Task: estimate the PBEsol result for neutral antisite Co on the Mn sublattice (CoMn) in CoMnCaP₂ (space group No. 119) (supercell size: 25 atoms).
Answer: density of states N(E) averaged over approximately EF ± 0.4 eV 0.548 states/eV per atom

Task: estimate the r2SCAN result for a neutral Li vacancy (site 1 of 2) in Li3In (space group I4/mmm) (32-atom cell).
Answer: density of states N(E) averaged over approximately EF ± 0.4 eV 0.369 states/eV per atom

Q: What does PBEsol give for B substituting for Si (site 2 of 3) in W2Si3C5 (space group R3m) (1 in 12)?
A: The density of states N(E) averaged over approximately EF ± 0.4 eV is 0.262 states/eV per atom.

Task: estimate the LDA result for Cl incorporated on the S sublattice (ClS) (next to 3 Ta) in WTaS₄ (space group No. 187) (25% Cl-doped) (remark: doubtful: the average over energy may be far from the value at the Fermi level itself, and can even change the other way).
Answer: density of states N(E) averaged over approximately EF ± 0.4 eV 0.030 states/eV per atom

Q: What does PBE give for Co₃PtPd₂O₆ (space group No. 12)?
A: The density of states N(E) averaged over approximately EF ± 0.4 eV is 0.298 states/eV per atom.

Task: estimate the PBEsol result for PbSiGeSn (space group Pmm2).
Answer: density of states N(E) averaged over approximately EF ± 0.4 eV 0.089 states/eV per atom and alloy formation enthalpy from the Pmm2 parent compounds Si₂GeSn and Pb₂GeSn 66.67 meV per atom

Q: What does r2SCAN+D3(BJ) give for a neutral Se vacancy (VSe) in ZrSeTe (space group No. 156) (supercell size: 27 atoms)?
A: The density of states N(E) averaged over approximately EF ± 0.4 eV is 0.327 states/eV per atom.

Task: estimate the PBE result for W incorporated on the Hf sublattice (WHf) (site 3 of 3) in Hf₅C₂N₃ (space group No. 12) (6.67% W-doped).
Answer: density of states N(E) averaged over approximately EF ± 0.4 eV 0.237 states/eV per atom

Task: estimate the SCAN result for ordered Sn₀.₂₅Si₀.₇₅C (space group No. 8).
Answer: density of states N(E) averaged over approximately EF ± 0.4 eV 0.221 states/eV per atom

Task: estimate the PBE result for a neutral Te-on-In antisite (6-fold site) in In3Te4 (space group Fd-3m) (28-atom cell).
Answer: density of states N(E) averaged over approximately EF ± 0.4 eV 0.410 states/eV per atom

Task: estimate the PBEsol result for face-centered cubic platinum.
Answer: density of states N(E) averaged over approximately EF ± 0.4 eV 1.508 states/eV per atom

Task: estimate the rev-vdW-DF2 result for P substituting for N (site 2 of 2) in HfTi2N3 (space group Immm) (16.7% P).
Answer: density of states N(E) averaged over approximately EF ± 0.4 eV 0.419 states/eV per atom

Task: estimate the PBEsol result for PdIrGe (space group No. 129).
Answer: density of states N(E) averaged over approximately EF ± 0.4 eV 0.657 states/eV per atom

Task: estimate the PBEsol result for tetragonal cesium superoxide (remark: doubtful).
Answer: density of states N(E) averaged over approximately EF ± 0.4 eV 1.282 states/eV per atom

Task: estimate the PBEsol result for Cl incorporated on the O sublattice (ClO) (6-fold site) in RuHfSr₂O₆ (space group No. 87) (16.7% Cl-doped) (remark: doubtful: the average over energy may be far from the value at the Fermi level itself, and can even change the other way).
Answer: density of states N(E) averaged over approximately EF ± 0.4 eV 0.294 states/eV per atom and spin polarization near EF -43.08 %

Q: What does PBEsol give for Sb substituting for V in TiVO4 (space group P-421m) (1 in 4)?
A: The density of states N(E) averaged over approximately EF ± 0.4 eV is 0.330 states/eV per atom, the spin polarization near EF is 84.02 %, the total magnetic moment per cell is 3.998 Bohr magnetons and the maximum local spin moment is 1.303 Bohr magnetons.

Task: estimate the PBE result for Sn incorporated on the In sublattice (SnIn) (site 1 of 6) in In₆N₅P (space group No. 156) (5.56% Sn-doped).
Answer: density of states N(E) averaged over approximately EF ± 0.4 eV 0.061 states/eV per atom

Q: What does RPBE give for RhCo3 (space group P-6m2)?
A: The density of states N(E) averaged over approximately EF ± 0.4 eV is 1.081 states/eV per atom, the spin polarization near EF is -38.01 % and the maximum local spin moment is 1.855 Bohr magnetons.

Task: estimate the PBEsol result for Zn incorporated on the Si sublattice (ZnSi) (next to 6 Ni and 3 Pd) in NiPdSi (space group No. 157) (1/9 substitution).
Answer: density of states N(E) averaged over approximately EF ± 0.4 eV 0.373 states/eV per atom

Task: estimate the rSCAN result for ordered Zr₀.₅Ti₀.₅N (space group No. 156).
Answer: density of states N(E) averaged over approximately EF ± 0.4 eV 0.296 states/eV per atom

Task: estimate the PBE result for Pt incorporated on the Fe sublattice (PtFe) in FeNi₃ (space group No. 139) (1/8 substitution).
Answer: density of states N(E) averaged over approximately EF ± 0.4 eV 1.034 states/eV per atom, spin polarization near EF -57.54 %, total magnetic moment per cell 34.8 Bohr magnetons and maximum local spin moment 2.910 Bohr magnetons

Q: What does LDA give for Si incorporated on the Sb sublattice (SiSb) in HfSrSb₂ (space group No. 166) (1/14 substitution)?
A: The density of states N(E) averaged over approximately EF ± 0.4 eV is 0.270 states/eV per atom.

Task: estimate the r2SCAN result for P incorporated on the As sublattice (PAs) in MoAs (molybdenum monoarsenide) (space group No. 109) (doped with 25% phosphorus and biaxially strained by +0.5% in the (001) plane).
Answer: density of states N(E) averaged over approximately EF ± 0.4 eV 0.603 states/eV per atom

Task: estimate the r2SCAN result for C incorporated on the N sublattice (CN) (site 1 of 3) in ordered Hf₀.₇₅Zr₀.₂₅N (space group No. 47) (25% C-doped).
Answer: density of states N(E) averaged over approximately EF ± 0.4 eV 0.268 states/eV per atom